First-principles data

A-La₂O₃, Ca on the La site (Ca_{La})
functional: DFT-r2SCAN
remark: this charge state isn't settled
nearest-neighbor Ca-O distance (charge state +2): 2.34 Å
Δr(Ca) from the lattice site, q = +2: 0.41 Å